{"formula": "O dangling bond (backed by one Si) with Cl in place of the O near the interface of SiO2 on Si(001) (model 2)", "case": "3.8 Å into the amorphous SiO2 from interface 2", "xc": "r²SCAN", "remark": "one site in one model; its depth differs with its charge; not checked against measurements", "passivation reaction energy (negative if exothermic) exchanging atoms with Cl2 molecules and O2 molecules (Fermi level at mid-gap of Si) [eV]": -0.11}